First-principles data

| formula | symmetry | theory | result |
|---|---|---|---|
| monoclinic Sr2MgPb3 | Cm, No. 8 | MACE-MPA-0 (machine-learned potential) | formation enthalpy -0.38 eV/atom |
| orthorhombic W2NiPt | Pmmm, No. 47 | r2SCAN-L | cell volume per atom 14.5 Å3/atom |